When WMo$_2$Mn$_5$B$_2$ (#127) is calculated with r2SCAN, the boron electric field gradient (V$_{zz}$) is -0.59 ×10²¹ V/m², the asymmetry parameter of the electric field gradient at B is 0.25, the B quadrupolar coupling constant C$_Q$ (absolute value) is 0.584 MHz and the highest nuclear quadrupole resonance frequency of boron is 0.295 MHz.
We ran r2SCAN on SrY2InO (P4/mmm) and found that its indium electric field gradient (V$_{zz}$) is 3.19 ×10²¹ V/m², its asymmetry parameter of the electric field gradient at In is 0.00, its In quadrupolar coupling constant C$_Q$ (absolute value) is 59.6 MHz, its highest nuclear quadrupole resonance frequency of indium is 9.93 MHz, its oxygen electric field gradient (V$_{zz}$) is -1.66 ×10²¹ V/m² and its asymmetry parameter of the electric field gradient at O is 0.00.
We ran r2SCAN on SrInAlF$_6$ (#149) and found that its strontium electric field gradient (V$_{zz}$) is 10.4 ×10²¹ V/m², its asymmetry parameter of the electric field gradient at Sr is 0.00, its Sr quadrupolar coupling constant C$_Q$ (absolute value) is 76.9 MHz, its highest nuclear quadrupole resonance frequency of strontium is 12.8 MHz, its indium electric field gradient (V$_{zz}$) is -0.67 ×10²¹ V/m² and its asymmetry parameter of the electric field gradient at In is 0.00.
When CsK$_2$CuO$_2$ (#139) is calculated with r2SCAN, the oxygen electric field gradient (V$_{zz}$) is 5.44 ×10²¹ V/m², the asymmetry parameter of the electric field gradient at O is 0.00, the O quadrupolar coupling constant C$_Q$ (absolute value) is 3.37 MHz and the highest nuclear quadrupole resonance frequency of oxygen is 1.01 MHz.
When Sr$_2$Mg$_3$Pd$_2$ (#12) is calculated with r2SCAN, the strontium electric field gradient (V$_{zz}$) is -5.05 ×10²¹ V/m², the asymmetry parameter of the electric field gradient at Sr is 0.47, the Sr quadrupolar coupling constant C$_Q$ (absolute value) is 37.2 MHz, the highest nuclear quadrupole resonance frequency of strontium is 6.09 MHz, the palladium electric field gradient (V$_{zz}$) is -5.73 ×10²¹ V/m² and the asymmetry parameter of the electric field gradient at Pd is 0.89.
When C16H12Cl2F2N2 (P21/c) is calculated with r2SCAN+rVV10, the nitrogen electric field gradient (V$_{zz}$) is -9.49 ×10²¹ V/m², the asymmetry parameter of the electric field gradient at N is 0.31, the N quadrupolar coupling constant C$_Q$ (absolute value) is 4.69 MHz, the highest nuclear quadrupole resonance frequency of nitrogen is 3.88 MHz, the chlorine electric field gradient (V$_{zz}$) is 36.0 ×10²¹ V/m² and the asymmetry parameter of the electric field gradient at Cl is 0.15.
We ran r2SCAN+rVV10 on La$_4$AsN$_2$Te$_2$ (#12) and found that its arsenic electric field gradient (V$_{zz}$) is 26.3 ×10²¹ V/m², its asymmetry parameter of the electric field gradient at As is 0.18, its As quadrupolar coupling constant C$_Q$ (absolute value) is 198 MHz, its highest nuclear quadrupole resonance frequency of arsenic is 99.6 MHz, its nitrogen electric field gradient (V$_{zz}$) is -1.30 ×10²¹ V/m² and its asymmetry parameter of the electric field gradient at N is 0.67.
We ran r2SCAN on SrNiRhAs$_2$ (#129) and found that its strontium electric field gradient (V$_{zz}$) is -0.62 ×10²¹ V/m², its asymmetry parameter of the electric field gradient at Sr is 0.00, its Sr quadrupolar coupling constant C$_Q$ (absolute value) is 4.58 MHz, its highest nuclear quadrupole resonance frequency of strontium is 0.763 MHz, its nickel electric field gradient (V$_{zz}$) is -1.15 ×10²¹ V/m² and its asymmetry parameter of the electric field gradient at Ni is 0.00.
When ScMgZrIn (#47) is calculated with r2SCAN, the indium electric field gradient (V$_{zz}$) is -7.30 ×10²¹ V/m², the asymmetry parameter of the electric field gradient at In is 0.68, the In quadrupolar coupling constant C$_Q$ (absolute value) is 136 MHz and the highest nuclear quadrupole resonance frequency of indium is 21.9 MHz.
We ran r2SCAN on Li4RhGeO6 (C2) and found that its rhodium electric field gradient (V$_{zz}$) is -18.1 ×10²¹ V/m², its asymmetry parameter of the electric field gradient at Rh is 0.16, its germanium electric field gradient (V$_{zz}$) is 2.11 ×10²¹ V/m², its asymmetry parameter of the electric field gradient at Ge is 0.20, its Ge quadrupolar coupling constant C$_Q$ (absolute value) is 9.99 MHz and its highest nuclear quadrupole resonance frequency of germanium is 1.66 MHz.
We ran r2SCAN on Zr5CoRu4 (P4/mmm) and found that its cobalt electric field gradient (V$_{zz}$) is 0.51 ×10²¹ V/m², its asymmetry parameter of the electric field gradient at Co is 0.00, its Co quadrupolar coupling constant C$_Q$ (absolute value) is 5.15 MHz and its highest nuclear quadrupole resonance frequency of cobalt is 1.10 MHz.
We ran r2SCAN+rVV10 on CsVAt3 (P63/mmc) and found that its cesium electric field gradient (V$_{zz}$) is 2.69 ×10²¹ V/m², its asymmetry parameter of the electric field gradient at Cs is 0.00, its Cs quadrupolar coupling constant C$_Q$ (absolute value) is 0.223 MHz, its highest nuclear quadrupole resonance frequency of cesium is 0.048 MHz, its vanadium electric field gradient (V$_{zz}$) is -0.167 ×10²¹ V/m² and its asymmetry parameter of the electric field gradient at V is 0.05.
We ran r2SCAN on Ba$_3$MoO$_6$ (#12) and found that its molybdenum electric field gradient (V$_{zz}$) is -1.09 ×10²¹ V/m², its asymmetry parameter of the electric field gradient at Mo is 0.82, its Mo quadrupolar coupling constant C$_Q$ (absolute value) is 0.577 MHz and its highest nuclear quadrupole resonance frequency of molybdenum is 0.157 MHz.
When TiCr$_2$B$_4$ (#71) is calculated with r2SCAN, the titanium electric field gradient (V$_{zz}$) is -1.33 ×10²¹ V/m², the asymmetry parameter of the electric field gradient at Ti is 0.46, the Ti quadrupolar coupling constant C$_Q$ (absolute value) is 7.92 MHz, the highest nuclear quadrupole resonance frequency of titanium is 1.66 MHz, the chromium electric field gradient (V$_{zz}$) is -2.26 ×10²¹ V/m² and the asymmetry parameter of the electric field gradient at Cr is 0.45.
We ran r2SCAN on Fe$_2$MnAl (#123) and found that its aluminum electric field gradient (V$_{zz}$) is -0.17 ×10²¹ V/m², its asymmetry parameter of the electric field gradient at Al is 0.00, its Al quadrupolar coupling constant C$_Q$ (absolute value) is 0.588 MHz and its highest nuclear quadrupole resonance frequency of aluminum is 0.176 MHz.
When TaW6Mo (P4/mmm) is calculated with r2SCAN, the molybdenum electric field gradient (V$_{zz}$) is 0.26 ×10²¹ V/m², the asymmetry parameter of the electric field gradient at Mo is 0.00, the Mo quadrupolar coupling constant C$_Q$ (absolute value) is 0.141 MHz and the highest nuclear quadrupole resonance frequency of molybdenum is 0.042 MHz.